DFT results

## C40 NbSi2
a learned potential, quasi-harmonic to first order, on a structure that the potential relaxed and DFT didn't results
mean linear thermal expansion at 300 K by a learned potential: 7.1 10⁻⁶/K
mean linear thermal expansion from 300 to 1000 K by a learned potential: 7.9 10⁻⁶/K
mean Grüneisen parameter at 300 K by a learned potential: 1.58
thermal pressure coefficient at 300 K by a learned potential: 3.89 MPa/K
thermal expansion along a at 300 K by a learned potential: 7.2 10⁻⁶/K
thermal expansion along b at 300 K by a learned potential: 7.2 10⁻⁶/K
experiment: linear thermal expansion coefficient = 8.5 10⁻⁶/K (hexagonal), linear thermal expansion coefficient = 8.4 10⁻⁶/K (298 K)